DFT results

Cd(H2PO3)2·H2O (No. 2) by r²SCAN+rVV10 => electron effective mass in a direction tilted 19 degrees from the a axis 0.87 m₀, m_e* at 7° from [111] 1.5 m₀, m_e* at 14° from [01−1] 4.7 m₀
La2Cu4Al3Sn (P-4m2) by r2SCAN => Drude plasma energy ħΩ_p 4.43 eV, root mean square (RMS) electron velocity on the Fermi surface 5.07 ×10⁵ m/s, ρλ 13.9 ×10⁻¹⁶ Ω m², minimum unscreened plasma frequency 3.54 eV, maximum plasma frequency 4.82 eV, product of bulk resistivity and mean free path (ρ_0λ) along the optimal axis 11.9 ×10⁻¹⁶ Ω m²